Simulation summary

| crystal | symmetry | system | lab value | functional | remark | result |
|---|---|---|---|---|---|---|
| trigonal ordered PtSe0.25S1.75 | P3m1 | two-dimensional (2D) nanosheet, 2 layers | - | r²SCAN+D3(BJ) | - | mean NN distance 2.394 angstrom; thickness d from the bottommost to the topmost atom 7.868 angstrom; average interlayer spacing 5.200 angstrom |
| A15 Nb3Ir | - | - | a = 5.135 Å (A15), density 11.52 g/cm³ | PBEsol | - | length of lattice vector a 5.111 angstrom; mass density 11.71 g/cm^3; mean NN distance 2.631 angstrom; average distance d_avg from Ir to the 12 nearest atoms 2.857 angstrom |
| L12 Pt3Fe | Pm-3m | neutral Pt vacancy, 32-atom cell | - | PBEsol | - | electronic density of states near the Fermi level (within about 0.4 eV) 0.983 states/eV per atom; spin polarization near E_F -31.17 %; total spin moment per cell 33.75 Bohr magnetons; maximum site-projected spin moment 3.290 Bohr magnetons |
| rhombohedral AgP2BiSe6 | R-3 | two-dimensional (2D) nanosheet, 3 layers | - | LDA | doubtful | E_vac − E_VBM 5.8 eV |